Calculated properties

## phosphorus substituted for tungsten at the (103)[010] symmetrical tilt grain boundary in C11b-structured WSi2, solute concentration at the boundary of 1 atom/1.00 nm²
DFT-r2SCAN results
remark: not checked against measurements
segregation energy from a substitutional site in bulk WSi2 (negative if bound) (most stable site): -1.57 eV